Calculations on the 4H-SiC(10-10) surface (8.0 Å film with H-terminated surfaces) with PBE0@PBE yield an electron affinity χ of 1.58 eV. Calculations on the ordered Ga1.5Al1.5As1.5Sb0.5Bi(010) surface [No. 8] (t_film = 12.8 Å) with GGA-PBE yield an electron affinity χ of 3.91 eV.